Cs2O(0001)/GaAs(110), coincidence cell 3 by r2SCAN+rVV10 with HSE06 band edges → VBO (Cs2O − GaAs) 0.687 eV, CBO (Cs2O − GaAs) 1.65 eV
Cmcm ZrSi2(001) on P-62m Pd2Ge(11-21) by r2SCAN+rVV10 → W_sep 2.72 J/m2, shortest interfacial contact distance 2.35 Å, ΔΦ (ZrSi2 relative to Pd2Ge) -0.530 eV
I4/mmm ZrAl3(101) on C2/m Zn2V2O7(110) by r2SCAN+rVV10 → shortest interfacial contact distance 1.76 Å, interface dipole potential step ΔV -0.385 eV
W(110) in contact with CaO(110) by r2SCAN+rVV10 → interfacial distance 2.28 Å
Hf3S [Cmcm] by r²SCAN → first-stage gravimetric Mg uptake capacity 4.3 %
Ga4Bi3As [P-43m], (110) surface by r2SCAN+rVV10 → γ_surf 0.54 J/m2
Pm-3m TbHg(110) on P63/mmc LiNbO2(0001), fit 2 by r2SCAN+rVV10 (remark: this method failed a lab check: work of separation) → W_sep 1.26 J/m2
monolayer Bi2Te2Se stacked on monolayer phosphorene by r2SCAN+rVV10 with HSE06 band edges → CBO (Bi2Te2Se − phosphorene) -1.16 eV
GaP–Al0.4375Ga0.5625As0.125P0.875 heterointerface, strained to Al0.5Ga0.5P (001) by HSE06+SOC → CBO (Al0.4375Ga0.5625As0.125P0.875 − GaP) -0.219 eV, VBO (GaP − Al0.4375Ga0.5625As0.125P0.875) 0.158 eV, calculated band gap Eg of GaP 2.18 eV, calculated band gap Eg of Al0.4375Ga0.5625As0.125P0.875 2.12 eV
Cu(111) in contact with Ti-terminated PbTiO3(100) by r2SCAN+rVV10 → interfacial distance 2.21 Å
Fe3Al2Si4(001) contact to CuGaTe2(103) by r2SCAN+rVV10 with HSE06 band edges (remark: this method failed a lab check: a barrier's change between two metals on one substrate) → n-type SBH 1.00 eV, p-type SBH 0.199 eV
V(110) in contact with Y2O3(110) by r2SCAN+rVV10 with HSE06 band edges → n-type SBH 1.41 eV
I-42m Cu2CdGeTe4(001) on F-43m InP(110) by r2SCAN+rVV10 → W_sep 0.562 J/m2, shortest interfacial contact distance 2.20 Å, interface dipole potential step ΔV -0.0238 eV
Mg(0001)/ZrRu(110) interface, coincidence cell 2 by r2SCAN+rVV10 → W_sep 2.45 J/m2, shortest interfacial contact distance 2.63 Å, ΔΦ (Mg relative to ZrRu) -0.392 eV
P63mc InN(0001)A on P63/mmc MoTe2(0001) by r2SCAN+rVV10 with HSE06 band edges → VBO (InN − MoTe2) -0.975 eV, CBO (InN − MoTe2) -1.50 eV
TbMnSi2 [Cmcm], (150) surface by r²SCAN → γ_surf 1.26 J/m2